V$_{2}$Sb (I4/mmm) / DFT-r2SCAN / D$_{calc}$ 6.77 g/cc / energy relative to the most stable decomposition products -6 meV atom⁻¹ / crystal binding energy relative to isolated atoms 4.22 eV atom⁻¹ / density of states at the Fermi level 0.38 per eV per atom
Ba2CaH6 (Fm-3m) / DFT-r2SCAN / D$_{calc}$ 3.48 g/cc / energy relative to the most stable decomposition products 191 meV atom⁻¹ / crystal binding energy relative to isolated atoms 2.70 eV atom⁻¹
Ba2Ca3Si2N6 (C2/m) / DFT-r2SCAN / D$_{calc}$ 4.22 g/cc / energy relative to the most stable decomposition products 44 meV atom⁻¹ / crystal binding energy relative to isolated atoms 4.94 eV atom⁻¹
IrAl$_{4}$F$_{15}$ (R-3c) / DFT-r2SCAN / D$_{calc}$ 4.46 g/cc / energy relative to the most stable decomposition products 21 meV atom⁻¹ / crystal binding energy relative to isolated atoms 5.12 eV atom⁻¹
TaCuO$_{3}$ (R-3) / DFT-r2SCAN / D$_{calc}$ 8.40 g/cc / energy relative to the most stable decomposition products 146 meV atom⁻¹ / crystal binding energy relative to isolated atoms 6.25 eV atom⁻¹
LaNaOTe (P4/nmm) / r²SCAN+rVV10 / D$_{calc}$ 5.36 g/cc / energy relative to the most stable decomposition products 83 meV atom⁻¹ / crystal binding energy relative to isolated atoms 5.10 eV atom⁻¹
YCaO$_{2}$ (P4/nmm) / DFT-r2SCAN / D$_{calc}$ 4.87 g/cc / energy relative to the most stable decomposition products 106 meV atom⁻¹ / crystal binding energy relative to isolated atoms 6.09 eV atom⁻¹ / density of states at the Fermi level 0.16 per eV per atom
LiGdAg8Cd2Ge4Te8Se8 (C2) / r²SCAN+rVV10 / D$_{calc}$ 5.78 g/cc / energy relative to the most stable decomposition products 87 meV atom⁻¹ / crystal binding energy relative to isolated atoms 3.20 eV atom⁻¹
Sn$_{8}$Zn$_{8}$Cu$_{15}$NaS$_{32}$ (P-4) / r²SCANh / D$_{calc}$ 4.49 g/cc / energy relative to the most stable decomposition products 11 meV atom⁻¹
Zr$_{5}$Y$_{2}$N$_{8}$ (R-3m) / DFT-r2SCAN / D$_{calc}$ 6.39 g/cc / energy relative to the most stable decomposition products 113 meV atom⁻¹ / crystal binding energy relative to isolated atoms 6.82 eV atom⁻¹ / density of states at the Fermi level 0.11 per eV per atom
PbTaZr$_{2}$LuC$_{3}$ (P6$_{3}$mc) / DFT-r2SCAN / D$_{calc}$ 10.46 g/cc / crystal binding energy relative to isolated atoms 6.99 eV atom⁻¹ / density of states at the Fermi level 0.291 per eV per atom
Fe$_{3}$Mn$_{2}$Sb$_{4}$ (P4$_{2}$/m) / DFT-r2SCAN / D$_{calc}$ 7.07 g/cc / crystal binding energy relative to isolated atoms 3.39 eV atom⁻¹ / density of states at the Fermi level 0.542 per eV per atom
CuSc3SiS7 (P63) / DFT-r2SCAN / D$_{calc}$ 3.41 g/cc / energy relative to the most stable decomposition products 88 meV atom⁻¹ / crystal binding energy relative to isolated atoms 4.95 eV atom⁻¹
Bi$_{2}$Zr$_{10}$CaSrN$_{5}$ (Imm2) / DFT-r2SCAN / D$_{calc}$ 6.83 g/cc / energy relative to the most stable decomposition products 37 meV atom⁻¹ / crystal binding energy relative to isolated atoms 5.97 eV atom⁻¹ / density of states at the Fermi level 0.46 per eV per atom
stannite HgCu$_{2}$SiTe$_{4}$ (I-42m) / DFT-PBEsol / D$_{calc}$ 6.59 g/cc / energy relative to the most stable decomposition products 3 meV atom⁻¹ / density of states at the Fermi level 0.01 per eV per atom [experiment: density 6.5416 g/cm³ (tetragonal, calculated from X-ray cell)]
GaOF (P-3) / r²SCAN+rVV10 / D$_{calc}$ 5.37 g/cc / energy relative to the most stable decomposition products 56 meV atom⁻¹ / crystal binding energy relative to isolated atoms 4.66 eV atom⁻¹
Be$_{2}$Zn$_{2}$HgS$_{5}$ (P2/c) / r²SCAN+rVV10 / D$_{calc}$ 4.61 g/cc / energy relative to the most stable decomposition products 62 meV atom⁻¹ / crystal binding energy relative to isolated atoms 3.58 eV atom⁻¹
Ga$_{3}$Hf$_{5}$ (P6$_{3}$/mcm) / DFT-r2SCAN / D$_{calc}$ 11.74 g/cc / energy relative to the most stable decomposition products -13 meV atom⁻¹ / crystal binding energy relative to isolated atoms 5.55 eV atom⁻¹ / density of states at the Fermi level 0.66 per eV per atom
AgK$_{12}$Rb$_{12}$O$_{6}$Cl$_{11}$ (C2) / r²SCAN+rVV10 / D$_{calc}$ 2.71 g/cc / energy relative to the most stable decomposition products 33 meV atom⁻¹ / crystal binding energy relative to isolated atoms 3.01 eV atom⁻¹
RuNi$_{4}$Y (Cmmm) / DFT-r2SCAN / D$_{calc}$ 8.31 g/cc / energy relative to the most stable decomposition products 54 meV atom⁻¹ / crystal binding energy relative to isolated atoms 5.05 eV atom⁻¹ / density of states at the Fermi level 0.75 per eV per atom
Al$_{2}$InAs$_{3}$ (Cmc2$_{1}$) / DFT-r2SCAN / D$_{calc}$ 4.44 g/cc / energy relative to the most stable decomposition products 6 meV atom⁻¹ / crystal binding energy relative to isolated atoms 3.57 eV atom⁻¹
SbO(AsO4) (P41212) / DFT-r2SCAN / D$_{calc}$ 4.52 g/cc / energy relative to the most stable decomposition products -71 meV atom⁻¹ / crystal binding energy relative to isolated atoms 4.14 eV atom⁻¹
CoCaGe (P4/nmm) / DFT-r2SCAN / D$_{calc}$ 4.98 g/cc / crystal binding energy relative to isolated atoms 3.99 eV atom⁻¹ / density of states at the Fermi level 0.456 per eV per atom
Ba$_{2}$TlSbO$_{6}$ (Fm-3m) / DFT-r2SCAN / D$_{calc}$ 7.75 g/cc / crystal binding energy relative to isolated atoms 4.68 eV atom⁻¹